Simulation summary

- BiSb2Te4 (R-3m, #166), 2D form, 1 layer: r2SCAN+D3(BJ) mean distance to the nearest neighbour 3.056 Å, height between the outermost atoms 10.65 Å, lattice constant a 4.457 Å
- tetragonal TaRu: r2SCAN density of states within about 0.4 eV of the Fermi level 0.915 states/eV per atom
- Mn8Co (I4/mmm), (101) surface, 12.5 Å film: PBEsol (remark: doubtful) net magnetic moment 0.24 μB/atom
- Ga2Al2P3As (Cmm2, #35), neutral P on the As site, 32-atom cell, from the pure elements: LDA (remark: doubtful: it includes the strain energy of another functional's geometry) formation energy -0.21 eV
- MnCr3Pt12 (Im-3m, #229): r2SCAN density of states within about 0.4 eV of the Fermi level 1.042 states/eV per atom, spin polarisation near the Fermi level 46.50 %, shear modulus (Hill average) 91.70 GPa, Young's modulus (Hill average) 243.6 GPa, highest zone-centre vibration of the computed cell 214.3 cm⁻¹, largest spin moment on one atom 4.158 μB
- TaNb5Mo6 (Immm): MACE-MPA-0 (machine-learned potential) bulk modulus 257 GPa
- Sc4AsS2 (Cmcm): MACE-MPA-0 (machine-learned potential) bulk modulus 98 GPa
- HgP2 (Pna2_1, #33): r2SCAN volume 23.1 Å³/atom
- Ti4Zn (I4/mmm, #139): HSE06 density of states within about 0.4 eV of the Fermi level 0.780 states/eV per atom
- AgGa3As2Se2 (P-4m2, #115), Ca atom occupying an Ag lattice site, 1 in 4: r2SCAN calculated widest gap near the Fermi level 0.412 eV, calculated gap between filled and empty levels 0.000 eV
- Hg2ZnSeTe2 (Cm): PBEsol+D3 (remark: doubtful: it includes the strain energy of another functional's geometry) formation energy -0.17 eV/atom
- WPtCu(100) surface (P4/nmm, #129), 6.9 Å film: LDA density of states within about 0.2 eV of the Fermi level 0.670 states/eV per atom
- Ga4Al2As3Sb3 (P3m1, #156), neutral Al monovacancy (next to 3 As and 1 Sb), 36-atom cell: PBEsol (remark: doubtful: the moment doesn't fit the electron count, so bands are partly filled on this k-mesh) net spin moment of the cell 0.554 μB, largest spin moment on one atom 0.059 μB
- Ca3NbN3 (Cmcm, #63), neutral Ca monovacancy (4-fold site), 28-atom cell, from the pure elements: WC (remark: doubtful: it includes the strain energy of another functional's geometry) formation energy 4.17 eV
- Fe3Pt2Ni5(110) surface (P4/mmm, #123), 5.5 Å film: PBEsol mean distance to the nearest neighbour 2.440 Å, distance between the film's outermost nuclei 3.808 Å, shortest distance between two atoms 2.386 Å
- HgZn2S2Se (P3m1, #156), Au atom occupying a Hg lattice site, 1 in 4: PBEsol+D3(BJ) (remark: doubtful) net spin moment of the cell 0.455 μB, largest spin moment on one atom 0.102 μB
- GeSi8C (Imm2, #44), neutral Si monovacancy (site 2 of 8), 50-atom cell: HSE06 density of states within about 0.4 eV of the Fermi level 0.014 states/eV per atom
- HfN (hafnium nitride) (P6_3/mmc, #194), neutral interstitial N, 36-atom cell, N-rich: BLYP (remark: doubtful: it includes the strain energy of another functional's geometry) formation energy 3.66 eV
- Pt2Ni8Ga(100) surface (C2/m, #12), 12.3 Å film: PBEsol net magnetic moment 0.37 μB/atom
- Er2Zr2O7 (C2/m, #12): PBEsol net magnetic moment 0.55 μB/atom
- Pb3ZnSTeSe2 (Amm2, #38): PBEsol formation energy -0.40 eV/atom
- SrZnSi (P6_3/mmc, #194), Ge atom occupying a Si lattice site, 1 in 8: AM05 density of states within about 0.4 eV of the Fermi level 0.294 states/eV per atom
- YSc2N3 (Pmmn, #59), C atom occupying a N lattice site (next to 4 Sc and 2 Y), 4.17% C: PBEsol (remark: doubtful: the moment doesn't fit the electron count, so bands are partly filled on this k-mesh) net spin moment of the cell 0.629 μB, largest spin moment on one atom 0.191 μB
- Mg3Y2Cu (P63/mmc), (10-10) surface, 5.1 Å film: r2SCAN mean distance to the nearest neighbour 3.008 Å, distance between the film's outermost nuclei 3.612 Å, shortest distance between two atoms 2.859 Å